Simulation summary

According to vdW-DF3-opt1, orthorhombic ZrIrCu(100) surface (space group Cmcm) (8.4 Å slab) has an electronic density of states near the Fermi level (within about 0.2 eV) of 0.663 states/eV per atom.
According to PBEsol, tetragonal TmZnSn₂(101) surface (space group P4/nmm) (4.0 Å slab) has an electronic density of states near the Fermi level (within about 0.2 eV) of 2.385 states/eV per atom, a DOS spin polarization near EF of -83.24 % and a highest spin moment of any atom of 1.237 μ_B.
At the r2SCAN level, hexagonal ScAl₂(101̄0) surface (space group P6₃/mmc) (9.2 Å slab) shows an electronic density of states near the Fermi level (within about 0.2 eV) of 0.716 states/eV per atom.
At the vdW-DF2 level, cubic WMn₂Si (space group Fm3̄m) (remark: doubtful) shows an electronic density of states near the Fermi level (within about 0.2 eV) of 0.388 states/eV per atom.
At the SOGGA level, the (101) surface of Sc5Ag4Zn (space group P4/mmm) (9.9 Å film) shows an electronic density of states near the Fermi level (within about 0.2 eV) of 1.196 states/eV per atom.
At the optB86b-vdW level, trigonal Ir₃Si₂(112̄0) surface (space group P3̄m1) (7.9 Å slab) shows an electronic density of states near the Fermi level (within about 0.2 eV) of 0.589 states/eV per atom.
According to LDA, monoclinic V₇Mo₂(100) surface (space group C2/m) (9.0 Å slab) has an electronic density of states near the Fermi level (within about 0.2 eV) of 1.233 states/eV per atom.
According to r²SCAN+D3(BJ)+SOC, rhombohedral Bi₂AsSe (space group R3̄m) has an electronic density of states near the Fermi level (within about 0.2 eV) of 0.435 states/eV per atom and a ⟨vF⟩ of 8.270 10⁵ m/s.
At the r2SCAN level, trigonal Ni₃Cu₅In₄(101̄0) surface (space group P3̄m1) (3.7 Å slab) shows an electronic density of states near the Fermi level (within about 0.2 eV) of 0.352 states/eV per atom.
At the r2SCAN level, monoclinic Ca₃Zn₂As₄ (space group C2/m) shows an electronic density of states near the Fermi level (within about 0.2 eV) of 0.100 states/eV per atom.
According to HSE06, a thin (100)-oriented layer of HfTa₂Al₂ (approximately 11 Å thick, indexed in the ordered unit cell, with Ga on the outermost Al sites) has an electronic density of states near the Fermi level (within about 0.2 eV) of 0.611 states/eV per atom.
According to HISS, rhombohedral PtPd₂Te₆(101̄0) surface (space group R3̄) (8.1 Å slab) has an electronic density of states near the Fermi level (within about 0.2 eV) of 0.357 states/eV per atom.